| formula | symmetry | case | method | remark | result |
|---|---|---|---|---|---|
| VTaCSe₂ | - | point defect Br_Se (next to 3 Ta) in a sheet, 5.56% Br substitution | LDA | doubtful | work function φ 4.89 eV |
| Hg2ZnTe3 | I-4m2 | (100) surface, 11.2 Å film | PBEsol+D3 | - | IP 4.94 eV |
| tetragonal Sr₂CaAu₂ | P4/mbm, no. 127 | point defect Sc_Ca, sublattice concentration 1/6 | r²SCAN | - | substitution energy E_sub 0.59 eV |
| monoclinic ordered Ge₁.₅Si₃.₅C | Cm, no. 8 | point defect B_C (next to 2 Ge and 2 Si), sublattice concentration 1/6 | r²SCAN+SOC | doubtful: it includes the strain energy of another functional's geometry | substitution energy E_sub -0.52 eV |